Simulation summary

Q: What does r²SCAN give for YAuSi in P6_3/mmc?
A: The energy of formation is -0.92 eV per atom.

Q: What does r²SCAN give for strontium indate (SrIn2O4) in Fd-3m?
A: The calculated band gap is 2.39 eV.
Experiment gives SrIn2O4 (tunnel structure, Pnma) a band gap of 3.6 eV.

Task: estimate the derived from AMSET without the carriers' screening of phonons (r²SCAN's bands fitted to HSE06's, with spin-orbit coupling), and from the phonons' Boltzmann equation (r²SCAN) result for ZnInAsSe in R3m.
Answer: peak figure of merit with electrons at 900 K for the lattice scaled from 300 K 0.214

Task: estimate the r²SCAN0 result for lead aluminate (PbAl2O4) in Ama2.
Answer: energy of formation -2.75 eV per atom

Task: estimate the DD-r²SCANH result for SmAlO3 in Pnma (remark: 4f levels left out).
Answer: calculated band gap 7.28 eV

Q: What does G0W0 with spin-orbit coupling give for alpha-quartz germanium dioxide?
A: The calculated band gap is 6.78 eV.
Experimentally, it has a band gap of 6.6 eV (hexagonal, quartz type).

Task: estimate the optB86b-vdW result for SbTe2 in P-3m1.
Answer: volume 31.7 Å³ per atom

Task: estimate the r²SCAN result for a (100)-oriented A15 Nb3Sb surface.
Answer: work function 3.76 eV

Task: estimate the r²SCAN result for Sr3Nb2O7 in Cmcm (temperature: 300, grain: 20).
Answer: share of the heat-carrying phonons' scattering that is by four-phonon collisions at 300 K by the Boltzmann equation in r2SCAN 16.4 % and free path beyond which half of the heat is carried at 300 K by the Boltzmann equation in r2SCAN 2.1 nm

Task: estimate the Boltzmann equation in r²SCAN, with Cd's mass set to 24.3 result for Cd2SnGeP4 in I-4 (temperature: 300, mass of: Cd, mass: 24.3).
Answer: mean lattice thermal conductivity at 300 K by the Boltzmann equation in r2SCAN, with one element's mass changed 18.52 W/(m K), lattice thermal conductivity in its best direction at 300 K by the Boltzmann equation in r2SCAN, with one element's mass changed 18.66 W/(m K), lattice thermal conductivity in its worst direction at 300 K by the Boltzmann equation in r2SCAN, with one element's mass changed 18.44 W/(m K), ratio of the best direction's lattice thermal conductivity to the worst's at 300 K by the Boltzmann equation in r2SCAN, with one element's mass changed 1.01, mean lattice thermal conductivity with one isotope of each element at 300 K by the Boltzmann equation in r2SCAN, with one element's mass changed 19.56 W/(m K) and mean width of the phonons, as a share of their frequency, at 300 K by the Boltzmann equation in r2SCAN, with one element's mass changed 1.10 %

Q: What does r²SCAN give for Ta3B4 in Immm?
A: The resistivity at 300 K of a square wire 8 nm wide in r2SCAN is 18.4 μΩ cm.

Task: estimate the r²SCAN result for NaMg3Hg2 in Pmma.
Answer: net moment 0.00 μB per atom

Task: estimate the r²SCAN+rVV10 result for SrCaLaBiO6 in Pc.
Answer: volume 14.7 Å³ per atom

Task: estimate the r²SCAN result for BeZnSn2As4 in I-4.
Answer: shear modulus 41 GPa and Young's modulus 101 GPa

Q: What does r²SCAN give for K4Nb3O10 in I4/mmm?
A: The energy of formation is -2.57 eV per atom.

Task: estimate the r²SCAN+DMFT at 600 K with a fixed double counting result for FeCo4 in I4/m (double counting: fixed, bands: r2scan, kelvin: 600).
Answer: resistivity's change with a tenth of the assumed scattering rate 33 % and paramagnet's electronic thermal conductivity at 600 K by DMFT 42.2 W/(m K)